Computed values

AgAuZn2 in Fm-3m, r2SCAN structure by hybrid DFT (HSE06) → ρ₀λ product (constant mean free path approximation) 8.51 ×10⁻¹⁶ Ω m²
HF on fluorine-covered, Al-terminated θ-CuAl2(001) (F coverage 10.9 nm⁻²), supercell area of 1.46 nm² by optB88-vdW//rev-vdW-DF2 (remark: the same calculation in rev-vdW-DF2 missed its lab check on clean surfaces; the surface itself rearranges; the layer rearranges into a lower form than its reference; the layer has a lower arrangement that the search missed; the search may have missed a lower arrangement of the layer; may include a further rebuilding of the surface) → adsorbate binding energy (negative = attractive) -0.91 eV
transition structure for formation of ZrCl3I and SiH2ClI via gas-phase ligand exchange of ZrCl4 with SiH2I2, singlet reaction channel by ωB97X-D3(BJ) → abs(ν_imag) 116 1/cm, overall charge on the first reactant's atoms by Hirshfeld (stockholder) partitioning -0.06 e
(10-14)-oriented MgCl2 surface, top Mg atom (originally bonded to 5 Cl) carrying 2 CO, 1.56 nm² supercell by r2SCAN+rVV10 (remark: a state may be metastable) → Bader net atomic charge (NAC) of Mg 1.74 e, summed ligand Bader charge -0.12 e, outward movement of the Mg atom 0.32 Å, d_min(Mg–surface) 2.43 Å, number of remaining Mg–surface bonds 4
AlN in P63mc, γ-line for a rigid shift of 1/3[1-100] on the (0001) plane, glide-set plane, p-type with a carrier density of 2×10²⁰ cm^-3 by DFT (r2SCAN) (remark: not checked against measurements) → unstable stacking fault energy γ_usf with relaxation only normal to the slip plane 2387 mJ/m², fractional slip displacement at the energy maximum, relaxed only along the plane normal 0.5, theoretical shear strength from the maximum slope of the γ-surface slip path, with relaxation only perpendicular to the slip plane 41.17 GPa, generalized stacking fault energy (GSFE) at the end of the slip path, relaxed only normal to the fault plane 208 mJ/m²
tetragonal (P42/nmc) Hf0.5Zr0.5O2 with Ga on 12.5% of the cation sites and Nb on 12.5% of the cation sites, stress-free, one quasi-random Hf12Zr12Ga4Nb4O64 cell by hybrid DFT (HSE06) (remark: not checked against measurements; the tetragonal cell is distorted, and is tetragonal only on average) → theoretical energy band gap (counting any defect levels) 4.86 eV
RP Ca2HfO4, stress-free, space group Pbca by DFT (PBEsol) (remark: not checked against measurements) → minimum Γ-point optical phonon wavenumber (28-atom cell, without LO/TO splitting) 65 1/cm, highest Γ-point optical phonon frequency (28-atom cell, without LO-TO splitting) 753 1/cm
hexagonal MoTe2, interstitial Mg by hybrid DFT (HSE06) (remark: a lower state may be missing; a less sure level; a charge may not be stable; this method missed its lab check) → (+1/+2) thermodynamic transition level above the valence band edge 0.87 eV, (+1/+2) thermodynamic transition level below the conduction band edge 0.34 eV